Calculated properties

Within DFT-HSE06, a La_{Zr} center in zirconia in P4₂/nmc is found to have a displacement of the La atom from the lattice site (charge +1) of 0.06 Å.
Within HSE06 on r2SCAN geometries, a Zn atom (bonded to 5 O at 1.95 to 2.37 Å) in non-crystalline Ga-Zn oxide of metal composition Ga:Zn = 1:2 (non-defective cell, melt-quench realization 5) (remark: such values missed their lab check; a learned potential made the glass) is found to have a quadrupole coupling C_Q of ⁶⁷Zn of 34.3 MHz.
the reaction Ir(MeCp)(cod)* → Ir(cod)* + (MeCp)* on Ir(111) precovered with 5.0 O per nm² (1.61 nm² cell, cod: 1,5-cyclooctadiene) was studied in harmonic transition-state theory on rev-vdW-DF2 (remark: this method missed its lab check on clean surfaces' barriers; the barrier may be too high, as the path starts above the reactants' lowest state; the saddle is mainly another motion than the bond's breaking; may be too fast, as any rise to the separated fragments isn't counted), where its log10 of the forward rate constant in s⁻¹ (200 °C) equals 2.2, its log10 of the forward rate constant in s⁻¹ (300 °C) equals 4.1 and its log10 of the forward rate constant in s⁻¹ (400 °C) equals 5.5.
The Mg_{In}–N_{O} pair in bixbyite indium oxide (charge +2, spin 1, on the In site with 6 O at a mean 2.19 Å, about C1 symmetry, nucleus: In with 5 O at 2.07 to 2.19 Å, 3.07 Å from the atom with the most spin) was studied in DD-PBE0 on HSE06 geometries (remark: the isotropic part lacks core polarization), where its isotropic ¹¹⁵In hyperfine coupling a equals -9.54 MHz and its axial ¹¹⁵In hyperfine coupling b (A∥ = a + 2b) equals 0.59 MHz.
F on S's site in free-standing monolayer WS2 (2H) under 2% biaxial tension was studied in rev-vdW-DF2 (remark: such values missed their lab check), where its transition level above valence band (+1/0) equals 0.69 eV, its transition level below conduction band (+1/0) equals 0.76 eV, its transition level relative to the vacuum level (+1/0) equals -5.17 eV, its transition level above valence band (0/-1) equals 1.66 eV, its transition level below conduction band (0/-1) equals -0.21 eV and its transition level relative to the vacuum level (0/-1) equals -4.20 eV.
RuCl₂(CO)₃* + H* → RuCl(CO)₃* + HCl* on Ru(0001) (9.8 H/nm² precoverage) (slab area 1.02 × 10⁻¹⁴ cm² per cell) was studied in r2SCAN+rVV10//rev-vdW-DF2 (remark: the same calculation in rev-vdW-DF2 missed its lab check on clean surfaces' barriers; the barrier may be too high, as the path starts above the reactants' lowest state; the barrier may be too low, as DFT didn't follow the whole path; DFT didn't follow the whole path), where its activation barrier from the separately adsorbed reactants equals 1.63 eV.
Within TASK, a vacancy on the Ga site near the interface of SiO₂ on both polar surfaces of GaN (depth 5.9 Å in GaN, interface 1 = Ga-polar (0001) GaN meeting SiO₂, 4 N nearest neighbours) (remark: one site in one model; the defect moves or rebonds away from this site; not converged with the cell's size; an unsure charge correction; the same calculation in HSE06 missed its lab check) is found to have an effective correlation energy U (charge +3) of 0.98 eV.
Within LAK on r2SCAN geometries, an O atom (bonded to 1 Ga and 2 Zn; 2.54 Å from the defect) at an O vacancy with one H 3.6 Å away (charge -1; as H on metal; the missing O was bonded to 2 In and 2 Zn; the metals nearest to the vacant site are In at 1.8 Å, In at 2.1 Å, Zn at 2.3 Å, Zn at 2.4 Å and In at 3.5 Å) in amorphous In-Ga-Zn-O (In:Ga:Zn = 1:1:4) (remark: such values missed their lab check; a learned potential made the glass; it may ionize in a larger cell; metals trap two of the electrons, and in HSE06 such forms are almost never as stable as charge +1) is found to have a quadrupole coupling C_Q of ¹⁷O of 4.48 MHz.
Within DFT-HSE06, the Mg_{Si}–Hᵢ pair in 4H-silicon carbide in P6₃mc (k configuration on the Si sublattice, M(q = 0) = 1 μ_B, M(q = -1) = 0 μ_B) (remark: such values missed their lab check) is found to have an emission width at 0 K (electron capture at charge 0) of 0.41 eV.
Within RPBE//r2SCAN+rVV10, the removal of one surface atom as RhF3(g) on clean Rh(111) surface after uptake of 24.1 F atoms/nm² (periodic surface cell, 0.75 nm² in area) (remark: not checked against measurements; a rebuilt layer, which a real surface needn't reach; an upper bound; r2SCAN+rVV10's magnetism here may be an artefact) is found to have a removal energy (at the easiest site found, with any ligands taken from the surface) of 2.20 eV.
An O atom (bonded to 2 In and 2 Zn; 3.86 Å from the defect) at interstitial H (charge -1; as a hydroxyl; nearest metals Zn at 2.2 Å, Zn at 2.4 Å, Zn at 2.5 Å, In at 2.7 Å and In at 2.7 Å) in non-crystalline In-Zn oxide of metal composition In:Zn = 1:2 was studied in HSE06 on r2SCAN geometries (remark: such values missed their lab check; a learned potential made the glass; metals trap two of the electrons, and in HSE06 such forms are almost never as stable as charge +1; includes a lasting rearrangement of the glass), where its quadrupole coupling C_Q of ¹⁷O equals 2.05 MHz.
Within HSE06-D3(BJ)//r2SCAN+rVV10, the reaction InMe3 → InMe2* + Me* (dissociative adsorption) on bare monoclinic HfO2(-111) (1.31 nm² cell) (remark: r2SCAN+rVV10 missed its lab check on barriers; the saddle may be that of another motion) is found to have an activation barrier (from the adsorbed state) of 0.23 eV, a transition-state energy (relative to the separated reactants) of -1.42 eV and a reverse barrier of 0.10 eV.
Within DD-PBE0 on HSE06 geometries, the S_{P}–V_{Ga} pair in gallium phosphide (charge -1, spin 1/2, about Cs symmetry, nucleus: Ga with 4 P at 2.33 to 2.38 Å, 2.33 Å from the atom with the most spin, mean of 2 alike) is found to have a net spin on the atom (in its Voronoi cell) of 0.007 electrons.
Within DFT-HSE06, a substitutional fluorine impurity (F_O) in an amorphous oxide of In and Ga in the atomic ratio 1:2 (threefold O site in the pristine host, with Ga at 1.83 Å and In at 2.06 and 2.15 Å) (remark: a learned potential made the glass; not checked against measurements; one site in one model; it settled at another place or with other bonds; includes a lasting rearrangement of the glass) is found to have a Fermi level, counted upwards from the conduction band minimum, at which the ion takes two electrons and parts into a neutral O vacancy and a distant ion (charge +1) of 0.15 eV.
interstitial H in amorphous In-Ga-Zn oxide (In:Ga:Zn = 5:1:6) (162-atom sample no. 2) was studied in HISS + transition-state theory with r2SCAN prefactors (remark: a learned potential made the glass; the activation energy is too high, to judge by measurements), where its log10 of the diffusivity's Arrhenius prefactor in cm²/s (charge +1, 100 to 400 °C) equals -0.3.
Within r2SCAN+rVV10, the reaction Ca-O + NH3 → Ca-NH2 + H-O of one molecule with one Ca-O bond in CaMgSi₂O₆ (amorphous) (at one 2.31 Å bond picked for a low transition state and for a low product, with the attacked Ca bonded to 6 O, and the leaving O to 1 Si and 2 Ca at angles of 108° and 132° to the bond, in the product) (remark: a learned potential made the glass; other bonds change too; the attacked bond doesn't fully break) is found to have a distance from the attacked Ca to the leaving O of 2.50 Å, a distance from the attacked Ca to the molecule's N of 2.37 Å, a distance from the molecule's N to the transferred H of 2.38 Å and a distance from the leaving O to the transferred H of 1.08 Å.